Calculated properties

| compound | case | theory | remark | stable charge state at the VBM of amorphous ZrO2 [e] | stable defect charge for the Fermi level at the bottom of the conduction band of amorphous ZrO2 [e] |
|---|---|---|---|---|---|
| an O vacancy with added Cl near the interface of amorphous ZrO2 on amorphous Al2O3 | 0.1 Å into the amorphous Al2O3 from interface 1 | HSE06 | one site in one model; shallow levels aren't counted | 1 | -1 |